* KMnSn3O8 (Cm, monoclinic): r2SCAN+U CBM effective mass 0.96 m₀
* C2H3K2O5P (P21/c): r2SCAN+rVV10 CBM effective mass 15.00 m₀
* Tl4AgZn3F12 (Im-3m): r2SCAN CBM effective mass 11.00 m₀
* RbKCuF6 (P312, trigonal): r2SCAN CBM effective mass 40.00 m₀
* double perovskite Ca2FeReO6: r2SCAN+U CBM effective mass 3.00 m₀
* KRaTaS4 (P2_1/m, monoclinic): r2SCAN+rVV10 CBM effective mass 1.30 m₀
* La5AgTe8 (I-4, tetragonal): r2SCAN+rVV10 CBM effective mass 0.68 m₀
* Na2Ta2SeS3 (P3m1, trigonal): r2SCAN CBM effective mass 0.55 m₀
* Y3ScO4Br4 (Amm2, orthorhombic): r2SCAN+rVV10 CBM effective mass 3.30 m₀
* C9H7FO2S (P-1, triclinic): r2SCAN+rVV10 CBM effective mass 6.40 m₀
* ZnBeSe2 (Pmn2_1, orthorhombic): r2SCAN CBM effective mass 0.22 m₀
* Cs2KLuI6 (Fm-3m, cubic): r2SCAN+rVV10 CBM effective mass 1.10 m₀
* TlGdCu2F8 (I422): r2SCAN CBM effective mass 7.00 m₀
* C8H9NO3 (P-1, triclinic): r2SCAN+rVV10 CBM effective mass 4.90 m₀
* BaSc2F8 (C2): r2SCAN CBM effective mass 11.00 m₀
* GaTa4Te6Se2 (Imm2, orthorhombic): r2SCAN+rVV10 CBM effective mass 0.99 m₀